Simulation summary

Compound; Symmetry; Case; Method; Result
CaGe(PO4)2; C2/c; (20-1) surface plane, half a layer of CaO2 termination above 2 O, P, GeO2, P, 2 O, CaO2 and 2 O, from the bulk band edges; r²SCAN; conduction band minimum below the vacuum level 3.1 eV
ordered Hf0.5Zr0.5O2; Cmmm; Al replacing Hf (AlHf); r²SCAN with HSE06 band edges; "acceptor ionization energy (0/−) 0.88 eV; (0/−) acceptor level below the conduction band 4.42 eV"